Computed values

LAK on r²SCAN geometries gives an O atom (bonded to 1 In and 2 Zn; 3.60 Å from the defect) at interstitial H (charge +1; as a hydroxyl; nearest metals Zn at 2.4 Å, In at 2.7 Å, In at 2.9 Å, Zn at 2.9 Å and In at 2.9 Å) in am-InGaZnO$_{4}$ (remark: such values missed their lab check; a learned potential made the glass; includes a lasting rearrangement of the glass) a ¹⁷O quadrupole coupling C_Q (eQV_zz/h) of 4.84 MHz. PBEsol predicts that the Σ51 (551)[1-10] symmetric tilt grain boundary in CsCl-type NiAl (remark: not checked against measurements; the cut leaves faces that lie above the crystal's plain ones; may depend on the cell's size) has a separation energy of 2.92 J/m². r²SCAN+rVV10 gives the reaction Si-C + HF → Si-F + H-C of one molecule with one Si-C bond in amorphous SiOC (9 at.% C, no H, modeled as Si$_{42}$C$_{10}$O$_{64}$) (at one 1.89 Å bond picked as typical, with the attacked Si bonded to 2 O and 2 C, and the leaving C to 4 Si at angles of 84°, 103° and 112° to the bond, in the product) (remark: the glass is a bond-switching model) a Si–C distance (attacked atom to leaving atom) of 2.98 Å, a Si–F distance (attacked atom to the molecule's F) of 1.61 Å, a F(molecule)–H(transferred) distance of 3.48 Å and an interatomic distance between the departing C and the migrating H of 1.11 Å. PBEsol predicts that W_3 on clean RuO$_{2}$(110) (minimum-energy geometry found, adsorbate–surface reaction allowed) (remark: the same calculation in r2SCAN+rVV10 missed its lab check; it reacts with the surface, and a lower structure may well be missing; the slab's magnetism may be an artefact) has an energy gain per atom on clustering of isolated adatoms (positive if clustering is favorable) of -0.52 eV, an energy per atom above the bulk-metal reference of -0.51 eV and a per-atom atomization energy of the supported cluster, to free atoms and the bare surface of 9.65 eV. ωB97X-D3(BJ) gives gaseous BiBr2 (name: bismuth dibromide) a distance between the central Bi atom and a coordinating Br atom of 2.551 Å and a bromine–bismuth–bromine angle of 99 deg. PBEsol gives interstitial He in HfO2 (Pca21) (in the lowest form on its migration path) (remark: a rival form or path lies close; not checked against measurements) a defect relaxation volume for q = 0 of 4.3 Å^3. r²SCAN on HSE06 geometries gives a phosphorus vacancy in zinc-blende GaP (charge -2, spin 1/2, about C2 symmetry, nucleus: P with 4 Ga at 2.36 to 2.39 Å, 6.39 Å from the atom with the most spin, mean of 2 alike) (remark: this charge is never the stable one; the isotropic part lacks core polarization) a ³¹P Fermi contact hyperfine constant of 68.1 MHz and a dipolar ³¹P hyperfine coupling T (A∥ = A$_{iso}$ + 2T) of 3.07 MHz. HSE06 on r²SCAN geometries gives Sb-doped 3C-SiC (F-43m) with 3.7% of the C sites substituted (1.8×10²¹ cm⁻³) (periodically repeated neutral dopants, lattice constants fixed at the undoped r2SCAN values, no SOC) (remark: not checked against measurements; the valence band edge is ill-defined) a theoretical mean energy of the in-gap impurity band above the valence band maximum of 0.49 eV, a theoretical lower edge of the in-gap impurity band relative to the VBM of 0.05 eV, a theoretical top of the impurity band in the band gap, measured from the valence band maximum of 0.77 eV, a fractional occupancy f of the in-gap impurity band of 100 %, a Sb character of the in-gap impurity band of 34 % and a proportion of the impurity-induced gap states on the antimony atom's nearest neighbours of 14 %. r2SCAN predicts that interstitial H in zinc-blende AlP (F-43m) (charge +1) (remark: rough, as an atom is too loosely held to be harmonic) has a H–P stretching force constant for the nearest P atom of 16.9 eV/Å², a H–Al stretching force constant for the nearest Al atom of 1.2 eV/Å², a H–Al stretching force constant for the 2nd to 3rd nearest Al atoms of 0.2 eV/Å², a H–Al stretching force constant for the 4th nearest Al atom of 0.2 eV/Å² and a H–P stretching force constant for the 2nd nearest P atom of 0.5 eV/Å². r²SCAN-D4//ωB97X-D3(BJ) predicts that gaseous CuCp2 (name: bis(cyclopentadienyl)copper) (remark: not checked against measurements; the double hybrid and the other functionals disagree) has an AEA (anion rearranges) of 1.95 eV. r²SCAN+rVV10 predicts that the reaction Cl* + H* → HCl(g) (recombinative desorption) at neighbouring atoms of two dimers in one row (Si-Cl and Si-H) on otherwise clean Si$_{0.25}$Ge$_{0.75}$(001)(2×1) of an unrelaxed epilayer lattice-locked to silicon, −3.0% biaxial strain (surface cell area 2.36 nm²) (remark: one random arrangement of the alloy; the saddle may be that of another motion) has a d(Cl–H) at the TS (bond formed) of 1.29 Å, a transition-state interatomic distance of the Si–H bond broken in the reaction of 3.60 Å, a transition-state interatomic distance of the Si–Cl bond broken in the reaction of 2.74 Å and a lower bound on the imaginary frequency of the transition state of 232 1/cm. rev-vdW-DF2 gives the reaction CH3CCC(CH3)O* → CH3CCCCH3* + O* on Al/Rh-terminated RhAl(110) (remark: this method missed its lab check) an activation barrier relative to the adsorbed reactant of 1.02 eV and a transition-state energy relative to the gas-phase reactant of -1.78 eV.